Simulation summary

a free-standing (-101) slab of monoclinic (P21/c) Hf0.5Zr0.5O2 with 8 cation layers (35 Å² in-plane cell with alternate Hf and Zr layers, 1 O replaced by 1 × 2 F at each of the two surfaces) was studied in r²SCAN+rVV10 (remark: not checked against measurements), where its surface stress along the cell's 5.21 Å edge (positive if tensile) equals 0.69 N/m, its surface stress perpendicular to the cell's 5.21 Å edge (positive if tensile) equals 2.09 N/m and its magnitude of the shear surface stress along the cell's 5.21 Å edge equals 0.01 N/m.